Computed values

Compound, Case, Theory, Remark, "E_IS − E(site⁰) − E(HCl, gas) [eV]", "FS energy referenced to the separated reactants, neutral site and gas-phase HCl [eV]"
regular As-As bond near the Al2O3/As-terminated In0.5Ga0.5As(001) interface, "1.2 Å into the In0.5Ga0.5As from interface 1, the upper As-terminated (001) face of In0.5Ga0.5As against Al2O3, total charge 0, reaction: among the atoms of As-As + HCl, a step that breaks As-As and As-H and forms As-As and As-H", r²SCAN+rVV10, one path at one site in one model; not checked against measurements, -1.14, -1.91